First-principles data

With DFT-r2SCAN, we obtain for RuCuBe<sub>2</sub>(111) surface (space group P4/mmm, no. 123) a work function of 4.84 eV.